Computed values

bromine-assisted abstraction N2H4* + Br* → NH2NH* + HBr* on Mo(110) precovered with 5.3 Br per nm², 1.12 nm² cell by rev-vdW-DF2 (remark: not checked against measurements; the layer rearranges into a higher form than its reference, and a lower one may exist) -> reaction energy with each species adsorbed separately 1.04 eV
*CH3I → *CH3 + *I on TaSi2(10-12) (Si-terminated) by rev-vdW-DF2 -> C-I separation at the saddle point for the dissociating bond 2.74 Å, magnitude of the imaginary frequency at the transition state in the rigid-slab approximation 279 cm^-1, net QTAIM charge on the adsorbate in the transition state -0.32 e, E_ZPE(TS) − E_ZPE(IS) -0.07 eV